Computed values

AgIn6NiPd4 in I4/mmm was studied in AM05, where its density of states within about 0.4 eV of the Fermi level equals 0.325 states/eV per atom.
AlIr6Sc5 in Immm was studied in DFT-r2SCAN, where its density of states within about 0.4 eV of the Fermi level equals 0.216 states/eV per atom, its shear modulus (Hill average) equals 93.20 GPa, its Young's modulus (Hill average) equals 240.3 GPa, its Poisson's ratio (Hill average) equals 0.289, its longitudinal speed of sound in a polycrystal equals 5.088 km/s and its transverse speed of sound in a polycrystal equals 2.770 km/s.
Ag3BaGa4PdSr in I2_12_12_1 (uniaxial ε_[001] = +4.5%, ε⊥ = 0) was studied in DFT-r2SCAN, where its density of states within about 0.4 eV of the Fermi level equals 0.506 states/eV per atom, its energy relative to the unstrained cell equals 9.004 meV/atom and its uniaxial stress, positive in tension equals 2.844 GPa.
AgAu3In3Sb2 in C222_1 was studied in OFR2, where its density of states within about 0.4 eV of the Fermi level equals 0.354 states/eV per atom.
Within DFT (LDA), B3Ga5N7Sb in P3m1 is found to have a density of states within about 0.4 eV of the Fermi level of 0.069 states/eV per atom.
Al3Co6Hf2Mo in P4/mmm (constrained to the Ti2MoCo6Al3 lattice) was studied in DFT-r2SCAN, where its density of states within about 0.4 eV of the Fermi level equals 0.469 states/eV per atom, its spin polarisation near the Fermi level equals 22.07 % and its largest spin moment on one atom equals 1.242 μB.
Within HSE12s, BMnPb in P2_1/m (UUDD spin arrangement) is found to have a density of states within about 0.4 eV of the Fermi level of 0.382 states/eV per atom and a largest spin moment on one atom of 3.651 μB.
InLiPdZr in P-43m was studied in AM05, where its density of states within about 0.4 eV of the Fermi level equals 0.323 states/eV per atom.
Within PBEsol+SOC, W2MoAl7Co in Cm is found to have a density of states within about 0.4 eV of the Fermi level of 0.573 states/eV per atom.
Within rev-vdW-DF2, Nb2SSe9Sn3 in P3m1 is found to have a density of states within about 0.4 eV of the Fermi level of 0.320 states/eV per atom.
Within DFT-PBEsol, iron diboride in P6/mmm is found to have a density of states within about 0.4 eV of the Fermi level of 0.655 states/eV per atom, a spin polarisation near the Fermi level of -37.98 % and a largest spin moment on one atom of 0.598 μB.
Within DFT-r2SCAN, Al3In3P5Sb in P3m1 is found to have a density of states within about 0.4 eV of the Fermi level of 0.067 states/eV per atom.